We ran transition-state theory on rev-vdW-DF2//r²SCAN+rVV10 on the etch step CH3F(g) → CH3 (on 1 Ru) + F (on 1 Ru) (CH3F breaking its C-F bond) on bare RuO$_2$(110) surface (1.18 nm² cell) (remark: not checked against measurements; its electronic state is in doubt; r2SCAN+rVV10's magnetism here may be an artefact) and found that its log10 of the rate in s⁻¹ at which a free site reacts over the barrier with the gas at 1 Torr, 250 °C is -3.3, its log10 of the rate in s⁻¹ at which a free site reacts over the barrier with the gas at 1 Torr, 600 °C is -0.6, its log10(k/s⁻¹) from the adsorbed state at 25 °C is -8.5, its log10(k/s⁻¹) from the adsorbed state at 250 °C is 0.9 and its log10(k/s⁻¹) from the adsorbed state at 600 °C is 6.0.
When oxygen-deficient ferroelectric o-phase ZrO$_2$ (Pca2_1), uncompensated, O-site vacancy fraction 3.12% (clamped to the polar phase's (111) plane at +2% biaxial strain, in its own lowest orientation, Zr32O62 cell) is calculated with r²SCAN+rVV10, the V per cation is 34.54 Å^3 and the half the trace of the in-plane stress tensor (tensile positive) is 6.1 GPa.
When gaseous Zn(SiMe3) (name: (trimethylsilyl)zinc) is calculated with binary-encounter-Bethe (BEB) theory on G0W0 levels//ωB97X-D3(BJ) (remark: this method missed its lab check), the maximum of the total ionization cross section σ$_{ion}$(E) for electron collisions is 17.2 Å².
We ran binary-encounter-Bethe (BEB) theory on G0W0 levels//ωB97X-D3(BJ) on gaseous AlMe3(NHMe2) (name: (dimethylamine)trimethylaluminium) (remark: not checked against measurements) and found that its electron-impact total ionization cross section (TICS) at 70 eV is 22.3 Å², its electron-impact total ionization cross section (TICS) at 100 eV is 21.3 Å², its electron-impact total ionization cross section (TICS) at 200 eV is 16.5 Å², its electron-impact total ionization cross section (TICS) at 500 eV is 9.50 Å² and its electron-impact total ionization cross section (TICS) at 1000 eV is 5.71 Å².
We ran harmonic transition-state theory on optB88-vdW//rev-vdW-DF2 on the reaction Ru(C6H6)(tmm)* → Ru(tmm)* + C6H6* on Ru(0001) precovered with 10.1 O per nm² (1.59 nm² cell, tmm: trimethylenemethane) (remark: the same calculation in rev-vdW-DF2 missed its lab check on clean surfaces' barriers; the path may rise further; only an estimate, as no saddle converged; may be too fast, as any rise to the separated fragments isn't counted) and found that its 200 °C forward rate constant, log10(k/s⁻¹) is 6.3, its 300 °C forward rate constant, log10(k/s⁻¹) is 7.5, its 400 °C forward rate constant, log10(k/s⁻¹) is 8.3 and its log10 of the reactive sticking probability at 300 °C, assuming no blocking by the layer is -0.3.
We ran DD-PBE0 on interstitial H in amorphous In-Zn oxide (In:Zn = 1:2) (156-atom sample no. 6, Fermi level at the conduction band minimum, against ½H2) (remark: a learned potential made the glass; the activation energy is too high, to judge by measurements) and found that its E$_f$ + E$_m$ (lowest formation energy, long-range migration barrier), q = +1 is 0.38 eV.
We ran r²SCAN+rVV10 on the etch step *GaBr + Br2(g) → *GaBr-Br + Br (on 1 As), where Br is shared with Ga (Br2 splitting its Br-Br bond; once the site has reacted with 1 Br2) on bare (110) surface of GaAs (1.35 nm² cell) and found that its new Ga-Br bond length in the product is 2.46 Å.
When the vacancy–N complex (V$_{\mathrm{Ta}}$–N$_{\mathrm{i}}$) in tantalum (Im$\bar{3}$m, #229) is calculated with DFT (PBEsol) (remark: not checked against measurements), the site energy of N relative to its most favourable site, E$_f$ − E$_f$,min is 2.79 eV.
We ran transition-state theory with Eckart tunneling on ωB97M-V//ωB97X-D3(BJ) on the gas-phase abstraction Hf(N(CH3)2)3Cp + H → Hf(CH3NCH2)(N(CH3)2)2Cp + H2 (remark: not checked against measurements) and found that its log10 of the per-collision reaction probability at 100 °C in the high-pressure limit is -3.7, its log10 of the per-collision reaction probability at 200 °C in the high-pressure limit is -3.4, its log10 of the per-collision reaction probability at 300 °C in the high-pressure limit is -3.2 and its log10 of the per-collision reaction probability at 400 °C in the high-pressure limit is -3.0.
When gaseous SiMe3(OH) (name: hydroxytrimethylsilane) is calculated with G0W0@ωB97X-D3(BJ)//ωB97X-D3(BJ), the ionisation energy of occupied level 1, counted from the highest, degenerate levels grouped is 10.6 eV, the ionisation energy of occupied level 2, counted from the highest, degenerate levels grouped is 10.9 eV, the ionisation energy of occupied level 3, counted from the highest, degenerate levels grouped is 12.6 eV, the ionisation energy of occupied level 4, counted from the highest, degenerate levels grouped is 13.7 eV, the ionisation energy of occupied level 5, counted from the highest, degenerate levels grouped is 14.0 eV and the ionisation energy of occupied level 6, counted from the highest, degenerate levels grouped is 14.4 eV.
We ran r²SCAN+rVV10 on the etch step (*Si)2(*SiH)SiH + HCl(g) → (*Si)(*SiH)SiHCl + *SiH (HCl breaking the Si-Si back bond; doped with P; P in place of a subsurface Si, two bonds from the site) on hydrogen-passivated Si(100)-2×1 surface with one hydrogen atom on each dimer atom (1.18 nm² cell) (remark: this method missed its lab check on barriers; a state is metallic, and so sensitive to the k-mesh; for very heavy doping, and the dopant's effect is uncertain by about 0.1 eV; other bonds change too) and found that its forward barrier from the adsorbed state is 1.34 eV, its barrier height relative to the separated reactants is 1.14 eV, its reverse activation energy from an intermediate is 0.94 eV and its overall E$_a$ (max. rise from any state to a later state) is 1.34 eV.
When TiCl* → Ti* + Cl* on Al$_3$Ti(110), Al termination, C precoverage 10.7 nm⁻² (1.4 nm² cell) is calculated with optB88-vdW//rev-vdW-DF2 (remark: the same calculation in rev-vdW-DF2 missed its lab check on clean surfaces' barriers; the layer has a lower arrangement that the search missed; the surface itself rearranges; may include a further rebuilding of the surface), the transition-state destabilization relative to the clean surface, both energies referenced to the gas (positive = less stable) is -2.95 eV.